Computed values

Formula, Space group, Method, Result
ScRh5, Cmmm, r2SCAN, second-order elastic constant C11 334 GPa; second-order elastic constant C12 169 GPa; second-order elastic constant C13 176 GPa; second-order elastic constant C22 328 GPa; second-order elastic constant C23 163 GPa; second-order elastic constant C33 337 GPa
tetragonal Pt5Pd2Nb, I4/mmm, r2SCAN, second-order elastic constant C11 298 GPa; second-order elastic constant C12 215 GPa; second-order elastic constant C13 202 GPa; second-order elastic constant C33 302 GPa; second-order elastic constant C44 104 GPa; second-order elastic constant C66 107 GPa
tetragonal Mn4Ta5P4, I4/m, r2SCAN, second-order elastic constant C16 -3.1 GPa
LaSe2, P21/c, r2SCAN+rVV10, second-order elastic constant C11 131 GPa; second-order elastic constant C12 44.1 GPa; second-order elastic constant C13 36.7 GPa; second-order elastic constant C22 108 GPa; second-order elastic constant C23 49.3 GPa; second-order elastic constant C33 116 GPa
WRh3Al2, P4/mmm, r2SCAN, second-order elastic constant C11 466 GPa; second-order elastic constant C12 123 GPa; second-order elastic constant C13 172 GPa; second-order elastic constant C33 379 GPa; second-order elastic constant C44 163 GPa; second-order elastic constant C66 119 GPa
tetragonal AuCuTi4, P4/mmm, r2SCAN, second-order elastic constant C11 221 GPa; second-order elastic constant C12 72.1 GPa; second-order elastic constant C13 125 GPa; second-order elastic constant C33 179 GPa; second-order elastic constant C44 95.5 GPa; second-order elastic constant C66 43.0 GPa
tetragonal BiPd5Se2, I4/mmm, r2SCAN+rVV10, second-order elastic constant C11 94.6 GPa; second-order elastic constant C12 26.6 GPa; second-order elastic constant C13 39.3 GPa; second-order elastic constant C33 51.8 GPa; second-order elastic constant C44 22.8 GPa; second-order elastic constant C66 14.4 GPa
tetragonal Al5PtHf, P4/mmm, r2SCAN, second-order elastic constant C11 236 GPa; second-order elastic constant C12 46.3 GPa; second-order elastic constant C13 85.6 GPa; second-order elastic constant C33 215 GPa; second-order elastic constant C44 59.3 GPa; second-order elastic constant C66 55.0 GPa
Ti3Cu4Zn, P4/mmm, r2SCAN, second-order elastic constant C11 193 GPa; second-order elastic constant C12 94.2 GPa; second-order elastic constant C13 128 GPa; second-order elastic constant C33 162 GPa; second-order elastic constant C44 92.9 GPa; second-order elastic constant C66 42.7 GPa
orthorhombic Pt2Pd3Co3, Cmmm, r2SCAN, second-order elastic constant C44 128 GPa; second-order elastic constant C55 119 GPa; second-order elastic constant C66 99.4 GPa
monoclinic Zn3Mg6Sr, P21/m, r2SCAN, second-order elastic constant C46 1.7 GPa
monoclinic WTa3, Cm, r2SCAN, second-order elastic constant C11 317 GPa; second-order elastic constant C12 183 GPa; second-order elastic constant C13 177 GPa; second-order elastic constant C22 315 GPa; second-order elastic constant C23 183 GPa; second-order elastic constant C33 321 GPa